Computed values

Task: estimate the SG4 result for Cu2Hf (P6/mmm, hexagonal) (biaxially strained by +2.25% in the (0001) plane) (remark: without LO-TO splitting).
Answer: highest phonon wavenumber at q = 0 (without LO–TO splitting) 223 cm-1